Calculated properties

Calculations on a slab cut parallel to the (001) plane of Ra2AuO3 (≈13-Å-thick layer, indices in the ordered crystal's lattice basis) with HSE yield an average DOS within approximately ±0.2 eV of the Fermi level of 0.059 states/eV per atom. With AM05, we obtain for an Au dopant on a Ru site (Au_Ru) in modified-fluorite RuO2 (1-in-16 replacement) an average DOS within approximately ±0.4 eV of the Fermi level of 0.521 states/eV per atom. Calculations on monoclinic Ru3CoNi2 (space group Cm, monoclinic) with HSE (remark: doubtful: it includes the strain energy of another functional's geometry) yield a heat of formation of 0.36 eV atom⁻¹. With GW (G0W0 from HSE06), we obtain for a Ti dopant on a Zr site (Ti_Zr) in tetragonal ZrS (space group I4_1md, tetragonal) (1-in-18 replacement) (remark: doubtful) a calculated widest band gap in the vicinity of the Fermi level of 0.286 eV and a calculated E_LUMO − E_HOMO of 0.286 eV. When undoped ZrS (NaCl type, Fm-3m) is measured, the band gap is 0 eV (a metal, no gap). Calculations on a neutral Pt vacancy in U2PtC2 (space group I4/mmm) (25-atom cell) with GGA-PBEsol yield an average DOS within approximately ±0.4 eV of the Fermi level of 1.820 states/eV per atom, a spin polarisation near the Fermi level of 54.47 %, a net μ_spin per cell of 12.48 Bohr magnetons and a max. atomic spin moment ms of 0.926 Bohr magnetons. With r²SCAN+SOC, we obtain for Se substituting for B in Pt2B (space group P63/mmc) (1 in 8) an average DOS within approximately ±0.4 eV of the Fermi level of 0.437 states/eV per atom. With v2-sregTM, we obtain for a (11-20)-oriented rhombohedral Y5N surface (space group R-3m, rhombohedral) (d_slab = 3.5 Å) an average DOS within approximately ±0.2 eV of the Fermi level of 1.679 states/eV per atom. Calculations on tetragonal Zr4NiCu (space group P4/mcc, tetragonal) with PET-OMat-S (machine-learned potential) yield an atomic volume of 18.8 A^3/atom. Calculations on a Re dopant on a Mg site (Re_Mg) in α-Mg2C3 (1-in-16 replacement) with r²SCAN yield a ΔE_sub of 4.47 eV. Calculations on a neutral Ca vacancy (V_Ca) in tetragonal CaCu4Si3 (space group P4/mmm, tetragonal) (32-atom supercell, referenced to the pure elements) with DFT-LDA (remark: doubtful: it includes the strain energy of another functional's geometry) yield an E_f of 4.05 eV. Calculations on a (0001)-oriented rhombohedral Zn4Al surface (space group R-3m, rhombohedral) (d_slab = 10.9 Å) with r²SCAN yield a work function Φ of 4.33 eV. Calculations on O substituting for F (site 1 of 2) in Li2TiF6 (space group P42/mnm) (4.17% O) with GW (G0W0 from r²SCAN) yield a calculated widest band gap in the vicinity of the Fermi level of 4.962 eV and a calculated E_LUMO − E_HOMO of 4.962 eV. Calculations on a (010)-oriented monoclinic Mg2HgSe3 surface (space group Cc, monoclinic) (d_slab = 12.7 Å) with MVS yield an ionization potential (IP) of 6.63 eV. With r²SCAN, we obtain for B substituting for Si in Cu2HgSiS2Se2 (space group C2) (1 in 4) a ΔE_sub of 1.19 eV. Calculations on a neutral Mo-on-W antisite (next to 6 Se) in W3MoSe6Te2 (space group Imm2) (24-atom cell, from the pure elements) with HSE (remark: doubtful: it includes the strain energy of another functional's geometry) yield an E_f of -0.38 eV. With HSE, we obtain for a (010)-oriented monoclinic CuVO3 surface (space group Cm, monoclinic) (d_slab = 6.3 Å) a calculated electronic band gap of 0.90 eV.